Computed values

Task: estimate the r2SCAN+rVV10 result for a 3-layer stack of MoSe2 in AbA BcB CbC stacking (sites lettered from the bottom, anions in capitals) (remark: not checked against measurements).
Answer: binding energy per interface between layers 21.77 meV/Å^2, ΔV (top vacuum − bottom vacuum) -49.3 mV and out-of-plane polarization P_2D (positive upward) -0.437 pC/m